Simulation summary

At the DFT (LDA) level, orthorhombic molybdenum hemicarbide (remark: without LO-TO splitting) shows an ω_max(Γ) of 723 1/cm.
At the rev-vdW-DF2 level, Sr2BiTaO6 (Pmm2) (remark: doubtful) shows an average electron effective mass of 3.00 m_0.